First-principles data

crystal  symmetry  system  method  remark  result
initially clean Ir(111) after adsorption of 11.8 S atoms per nm²  -  surface unit cell of 0.76 nm²  RPBE//r2SCAN+rVV10  a rebuilt layer, which a real surface needn't reach; r2SCAN+rVV10 missed its lab check on level shifts  Φ 4.69 eV; ΔWF vs. unmodified surface -0.67 eV
initially bare Cu(110), after adsorbing 1.4 H per nm²  -  0.72 nm² cell  rev-vdW-DF2//r2SCAN+rVV10  r2SCAN+rVV10 missed its lab check on level shifts  Φ 4.72 eV; ΔWF vs. unmodified surface -0.01 eV
NiAl  Pm-3m  free-standing 1.21 nm thick (110) film, 6 atomic layers  PBEsol on rescaled r2SCAN geometries  this method missed its lab check on elements' work functions  work function Φ 4.85 eV
adlayer of atomic H on Si-terminated MnP-type RhSi(011) (axes b < a < c)  -  1.58 nm² surface supercell  rev-vdW-DF2  -  work function at a coverage of 0.6 per nm² 4.92 eV; average QTAIM (Bader) charge per adsorbate at 0.6 nm⁻² -0.63 e; work function at a coverage of 7.6 per nm² 5.09 eV; average QTAIM (Bader) charge per adsorbate at 7.6 nm⁻² -0.36 e; work function at a coverage of 10.1 per nm² 5.14 eV; average QTAIM (Bader) charge per adsorbate at 10.1 nm⁻² -0.35 e
initially clean Al(110) after adsorption of 2.2 N atoms per nm²  -  surface unit cell of 0.90 nm²  RPBE//r2SCAN+rVV10  a rebuilt layer, which a real surface needn't reach; r2SCAN+rVV10 missed its lab check on level shifts  Φ 4.01 eV; ΔWF vs. unmodified surface -0.02 eV
layer of Al adatoms on the (321) surface of Mo  -  1.11 nm² surface supercell  rev-vdW-DF2  -  work function at a coverage of 16.2 per nm² 4.65 eV; average QTAIM (Bader) charge per adsorbate at 16.2 nm⁻² 0.23 e
Pt lattice-matched in-plane to an Au(100) substrate  -  2 monolayers  r2SCAN+rVV10  -  Φ 5.80 eV; min. distance, first deposited layer to substrate gold atoms 2.84 Å; average Bader charge of the first-layer atoms 0.03 e; magnitude of the Hirshfeld spin moment per top-layer atom 0.44 Bohr magnetons; top-layer εd relative to EF -2.16 eV
Al₂Cu  I4/mcm, tetragonal  free-standing 1.13 nm thick (110) film, atomic layers: 11, termination: Al on Cu (both surfaces), as-cut outer layer spacing: 0.77 Å  r²SCAN  this method missed its lab check on elements' work functions  work function Φ 4.35 eV
an adlayer of CH3 on Si/Ti-terminated Ti5Si3(0001)  -  1.44 nm² cell  rev-vdW-DF2  the surface itself rearranges; at best metastable in rev-vdW-DF2; the program warned about an electronic state  work function at a coverage of 12.5 per nm² 3.72 eV; average QTAIM (Bader) charge per adsorbate at 12.5 nm⁻² -0.68 e
Ir adatom on free-standing DV-graphene  -  adsorption site, 70-atom periodic sheet  r2SCAN+rVV10  -  work function of the face carrying the atom 4.47 eV
an adlayer of CHC on W(110)  -  1.14 nm² cell  rev-vdW-DF2  -  work function at a coverage of 6.1 per nm² 4.26 eV; average QTAIM (Bader) charge per adsorbate at 6.1 nm⁻² -1.36 e; work function at a coverage of 7.0 per nm² 4.15 eV; average QTAIM (Bader) charge per adsorbate at 7.0 nm⁻² -1.34 e
TiN  Fm3̄m, cubic  free-standing 0.85 nm thick (100) film, 4-atomic-layer-thick film  PBEsol on rescaled r2SCAN geometries  this method missed its lab check on elements' work functions  work function Φ 2.83 eV
initially clean Ru(0001) after adsorption of 11.9 H atoms per nm²  -  surface unit cell of 0.76 nm²  RPBE//r2SCAN+rVV10  r2SCAN+rVV10 missed its lab check on level shifts  Φ 4.87 eV; ΔWF vs. unmodified surface 0.07 eV
adsorbed layer of N atoms on Al-terminated RuAl(100)  -  1.07 nm² surface supercell  rev-vdW-DF2  lies above a mixture of thinner and denser layers in rev-vdW-DF2  work function at a coverage of 9.3 per nm² 4.29 eV; average QTAIM (Bader) charge per adsorbate at 9.3 nm⁻² -2.00 e
single Mn atom on suspended graphene with a hexavacancy (one C6 ring missing) whose 6 rim atoms are each saturated with one F  -  adsorption site, 72-atom periodic sheet  r2SCAN+rVV10  -  work function of the face carrying the atom 4.12 eV
an adlayer of Cp on Mo/N-terminated β-Mo2N(001)  -  1.62 nm² cell  rev-vdW-DF2  -  work function at a coverage of 2.5 per nm² 3.60 eV; average QTAIM (Bader) charge per adsorbate at 2.5 nm⁻² -0.75 e; work function at a coverage of 3.1 per nm² 3.74 eV; average QTAIM (Bader) charge per adsorbate at 3.1 nm⁻² -0.69 e; work function at a coverage of 3.7 per nm² 3.78 eV; average QTAIM (Bader) charge per adsorbate at 3.7 nm⁻² -0.66 e
atomic H overlayer on the Al-terminated γ-TiAl(110) surface  -  1.37 nm² surface supercell  rev-vdW-DF2  -  work function at a coverage of 13.1 per nm² 5.22 eV; average QTAIM (Bader) charge per adsorbate at 13.1 nm⁻² -0.78 e; work function at a coverage of 17.5 per nm² 5.29 eV; average QTAIM (Bader) charge per adsorbate at 17.5 nm⁻² -0.76 e; work function at a coverage of 21.9 per nm² 5.58 eV; average QTAIM (Bader) charge per adsorbate at 21.9 nm⁻² -0.75 e
an adlayer of NH on Si-terminated NiSi2(111)  -  1.15 nm² cell  rev-vdW-DF2  lies above a mixture of thinner and denser layers in rev-vdW-DF2  work function at a coverage of 3.5 per nm² 4.29 eV; average QTAIM (Bader) charge per adsorbate at 3.5 nm⁻² -1.29 e
CH₂CHCH₂ on NiSi(111) with mixed Ni/Si termination  -  1.16 nm² surface supercell  rev-vdW-DF2  -  work function at a coverage of 0.9 per nm² 4.52 eV; average QTAIM (Bader) charge per adsorbate at 0.9 nm⁻² -1.73 e; work function at a coverage of 1.7 per nm² 4.20 eV; average QTAIM (Bader) charge per adsorbate at 1.7 nm⁻² -1.75 e; work function at a coverage of 2.6 per nm² 3.96 eV; average QTAIM (Bader) charge per adsorbate at 2.6 nm⁻² -1.77 e
NH₃/Rh(211)  -  1.07 nm² surface supercell  rev-vdW-DF2  at best metastable in rev-vdW-DF2  work function at a coverage of 8.4 per nm² 2.30 eV; average QTAIM (Bader) charge per adsorbate at 8.4 nm⁻² -0.01 e; work function at a coverage of 9.4 per nm² 2.37 eV; average QTAIM (Bader) charge per adsorbate at 9.4 nm⁻² -0.02 e
overlayer of O atoms on ε-TaN(101̄1) (N termination)  -  1.12 nm² surface supercell  rev-vdW-DF2  the surface itself rearranges; lies above a mixture of thinner and denser layers in rev-vdW-DF2; may be far too high, as forms that rebuild the surface were set aside  work function at a coverage of 13.4 per nm² 6.16 eV; average QTAIM (Bader) charge per adsorbate at 13.4 nm⁻² -1.06 e
pseudomorphic Co on V(100)  -  3 monolayers  r2SCAN+rVV10  the slab's magnetism may be an artefact  Φ 4.52 eV; min. distance, first deposited layer to substrate vanadium atoms 2.52 Å; average Bader charge of the first-layer atoms -0.49 e; magnitude of the Hirshfeld spin moment per top-layer atom 2.13 Bohr magnetons; top-layer εd relative to EF -2.04 eV
Zn lattice-matched in-plane to an Au(110) substrate  -  3 monolayers  r2SCAN+rVV10  two layers have merged into one denser, buckled layer  Φ 4.18 eV; min. distance, first deposited layer to substrate gold atoms 2.58 Å; average Bader charge of the first-layer atoms 0.39 e; magnitude of the Hirshfeld spin moment per top-layer atom 0.00 Bohr magnetons
CoSi  P2₁3, cubic  free-standing 1.75 nm thick (100) film, 32 atomic planes, top and bottom Co/Si-terminated and truncated 1.32 Å above the next Co/Si plane  r²SCAN  this method missed its lab check on elements' work functions; magnetic here, unlike the bulk, perhaps spuriously  work function Φ 4.80 eV
an adlayer of Cp on Si-terminated NbSi2(10-12)  -  1.53 nm² cell  rev-vdW-DF2  -  work function at a coverage of 2.6 per nm² 4.12 eV; average QTAIM (Bader) charge per adsorbate at 2.6 nm⁻² -0.65 e; work function at a coverage of 3.3 per nm² 3.98 eV; average QTAIM (Bader) charge per adsorbate at 3.3 nm⁻² -0.64 e; work function at a coverage of 3.9 per nm² 4.09 eV; average QTAIM (Bader) charge per adsorbate at 3.9 nm⁻² -0.62 e
Zn lattice-matched in-plane to an Rh(100) substrate  -  3 monolayers  r2SCAN+rVV10  -  Φ 4.59 eV; min. distance, first deposited layer to substrate rhodium atoms 2.62 Å; average Bader charge of the first-layer atoms 0.23 e; magnitude of the Hirshfeld spin moment per top-layer atom 0.00 Bohr magnetons
TiAl₃  I4/mmm, tetragonal  free-standing 0.46 nm diameter [100] nanowire, D022 structure, 4 atoms per repeat, as Al3Ti  RPBE on rescaled r2SCAN geometries  this method missed its lab check on elements' work functions  work function Φ 3.70 eV
Zn lattice-matched in-plane to an V(110) substrate  -  2 monolayers  r2SCAN+rVV10  the slab's magnetism may be an artefact  Φ 4.76 eV; min. distance, first deposited layer to substrate vanadium atoms 2.64 Å; average Bader charge of the first-layer atoms -0.25 e; magnitude of the Hirshfeld spin moment per top-layer atom 0.00 Bohr magnetons
Ta  Im3̄m, cubic  free-standing 0.47 nm thick (110) film, 2-atomic-layer-thick film  PBEsol on rescaled r2SCAN geometries  this method missed its lab check on elements' work functions  work function Φ 4.69 eV
TaSi₂  P6₂22, hexagonal  free-standing 0.48 nm diameter [2-1-10] nanowire, 6 atoms per unit cell, composition Ta₂Si₄  PBEsol on rescaled r2SCAN geometries  this method missed its lab check on elements' work functions; partly reconstructed from the ideal cut; counted from a Fermi level inside its gap  work function Φ 4.38 eV
W lattice-matched in-plane to an V(110) substrate  -  2 monolayers  r2SCAN+rVV10  the slab's magnetism may be an artefact  Φ 5.24 eV; min. distance, first deposited layer to substrate vanadium atoms 2.70 Å; average Bader charge of the first-layer atoms -0.24 e; magnitude of the Hirshfeld spin moment per top-layer atom 0.00 Bohr magnetons; top-layer εd relative to EF -0.03 eV
adlayer of atomic Sc on Sc/Si-terminated ScSi(010) (axes c < a < b)  -  1.16 nm² surface supercell  rev-vdW-DF2  lies above a mixture of thinner and denser layers in rev-vdW-DF2  work function at a coverage of 3.4 per nm² 3.13 eV; work function at a coverage of 8.6 per nm² 3.21 eV